First-principles data

Mo(CO)6 adsorbate on the clean (111) surface of iridium, not dissociated, surface concentration 0.98E14 cm-2 by r2SCAN+rVV10 (remark: at best metastable, as a reacted form is lower in r2SCAN+rVV10) => slab deformation energy 0.97 eV, adsorbate preparation energy 2.93 eV, interaction energy between the distorted adsorbate and distorted surface -7.30 eV, non-local van der Waals contribution to the adsorption energy -0.99 eV
AlMe2Cl adsorbed on amorphous Al2O3 with 7.2 OH per nm², not dissociated, surface concentration 0.90E14 cm-2 by r2SCAN+rVV10 (remark: one small patch, and a learned potential made the glass; the surface is metastable, as it has a lower form; a bond of the surface opens) => slab deformation energy 0.64 eV, adsorbate preparation energy 0.59 eV, interaction energy between the distorted adsorbate and distorted surface -3.47 eV, non-local van der Waals contribution to the adsorption energy -0.32 eV
MoO2Cl2 adsorbed on Si0.5Ge0.5(100)-(2×1), with one Cl on each dimer atom, coverage 0.82 per nm², intact by r2SCAN+rVV10 (remark: one random arrangement of the alloy; at best metastable, as a reacted form is lower in r2SCAN+rVV10) => slab deformation energy 0.17 eV, adsorbate preparation energy 0.05 eV, interaction energy between the distorted adsorbate and distorted surface -0.61 eV, non-local van der Waals contribution to the adsorption energy -0.36 eV, ZPE change on adsorption 0.02 eV, highest harmonic wavenumber of the adsorbate 1027 1/cm
SiH3(NEt2) adsorbed on hydroxylated monoclinic HfO2(-111), with 2.3 terminal OH and 2.3 bridging OH per nm², coverage 0.76 per nm², intact by r2SCAN+rVV10 => slab deformation energy 1.38 eV, adsorbate preparation energy 2.67 eV, interaction energy between the distorted adsorbate and distorted surface -5.60 eV, non-local van der Waals contribution to the adsorption energy -0.66 eV
SiI4 on α-cristobalite SiO2(101) with 4.9 single silanols per nm², not dissociated, surface concentration 0.61E14 cm-2 by r2SCAN+rVV10 => slab deformation energy 0.13 eV, adsorbate preparation energy 0.01 eV, interaction energy between the distorted adsorbate and distorted surface -0.78 eV, non-local van der Waals contribution to the adsorption energy -0.41 eV, ZPE change on adsorption 0.01 eV, highest harmonic wavenumber of the adsorbate 411 1/cm
AsH3 on the TiN(111) surface with a full monolayer of O substituting for the next N layer, not dissociated, surface concentration 1.08E14 cm-2 by r2SCAN+rVV10 (remark: an idealized termination) => slab deformation energy 0.00 eV, adsorbate preparation energy 0.00 eV, interaction energy between the distorted adsorbate and distorted surface -0.21 eV, non-local van der Waals contribution to the adsorption energy -0.15 eV, ZPE change on adsorption 0.02 eV, highest harmonic wavenumber of the adsorbate 2197 1/cm
WCl6 adsorbate on a clean NiAl(110) substrate, not dissociated, surface concentration 1.08E14 cm-2 by r2SCAN+rVV10 (remark: partly dissociated, with a bond stretched by over 18%; at best metastable, as a reacted form is lower in r2SCAN+rVV10) => slab deformation energy 0.43 eV, adsorbate preparation energy 5.12 eV, interaction energy between the distorted adsorbate and distorted surface -8.09 eV, non-local van der Waals contribution to the adsorption energy -0.82 eV
C2H6 on p(2×1)-O/W(110), 0.5 ML O in threefold hollows, not dissociated, surface concentration 0.88E14 cm-2 by r2SCAN+rVV10 => slab deformation energy 0.00 eV, adsorbate preparation energy 0.01 eV, interaction energy between the distorted adsorbate and distorted surface -0.33 eV, non-local van der Waals contribution to the adsorption energy -0.23 eV